{"compound": "polar orthorhombic ZrO₂ (space group 29) with cation-site Ga at 6.25% and compensating O vacancies on 1.56% of the O sublattice", "system": "(111) film at +1% biaxial strain, one quasi-random Zr30Ga2O63 cell", "method": "r2SCAN+rVV10", "mean Bader charge of Ga [e]": 2.00, "mean Bader charge of Zr [e]": 2.69, "mean Bader charge of O [e]": -1.34}
{"compound": "wurtzite GaN with Sc on 50% of the cation sites", "system": "(0001) film at -1% biaxial strain, one quasi-random Ga24Sc24N48 cell", "method": "r2SCAN+rVV10", "mean Bader charge of Ga [e]": 1.64, "mean Bader charge of Sc [e]": 1.88, "mean Bader charge of N [e]": -1.76}
{"compound": "monoclinic Hf₀.₅Zr₀.₅O₂ (P21/c) alloyed with Ga and V at 9.38% and 9.38% of the metal sites, respectively", "system": "stress-free, one quasi-random Hf13Zr13Ga3V3O64 cell", "method": "r2SCAN+rVV10", "mean Bader charge of Ga [e]": 2.01, "mean Bader charge of Hf [e]": 2.72, "mean Bader charge of Zr [e]": 2.68, "mean Bader charge of V [e]": 2.36, "mean Bader charge of O [e]": -1.30}
{"compound": "polar orthorhombic Hf₀.₅Zr₀.₅O₂ (space group 29) with cation-site Ga at 6.25% and compensating O vacancies on 1.56% of the O sublattice", "system": "(111) film at +2% biaxial strain, one quasi-random Hf15Zr15Ga2O63 cell", "method": "r2SCAN+rVV10", "mean Bader charge of Ga [e]": 2.00, "mean Bader charge of Hf [e]": 2.73, "mean Bader charge of Zr [e]": 2.69, "mean Bader charge of O [e]": -1.35}